Computed values

Formula, Symmetry, System, Theory, Remark, Energy of formation [eV]
Al2As2GaSb, P3m1, "neutral Ga vacancy defect, 24-atom cell, chemical potentials of the pure elements", PBEsol, doubtful, 2.68
In5AlP2As4, Pm, "neutral As-on-P antisite (next to 2 Al and 2 In), 24-atom cell, from the pure elements", PBE+D3(BJ), doubtful: it includes the strain energy of another functional's geometry, 0.04
rutile SnO2, P42/mnm, "neutral H interstitial, under +3% of biaxial strain in the (001) plane, 24-atom cell, O-rich", PBE, doubtful: it includes the strain energy of another functional's geometry, 0.47
BaPbHf2O6, Pmm2, "neutral Ba interstitial, 30-atom cell, from the pure elements", PBE, -, 2.28
Sn3SiGe4, Cm, "neutral Ge vacancy (next to 3 Ge and 1 Si), under -0.5% of biaxial strain in the (11-20) plane (on the ordered crystal's own axes), 32-atom cell, from the pure elements", PBE, doubtful, 1.84
Y3Al2InN6, P31m, "neutral Al vacancy, 36-atom cell, from the pure elements", MACE-MPA-0 (machine-learned potential), -, 6.15
ordered Sn0.2Si0.8C, R3m, "neutral Si vacancy defect (site 4 of 4), 40-atom cell, chemical potentials of the pure elements", PBEsol, -, 7.01
zirconium pentatelluride, Cmcm, "neutral interstitial Zr, supercell of 36 atoms, under tellurium-rich conditions", MACE-MPA-0+D3(BJ) (machine-learned potential), -, 2.51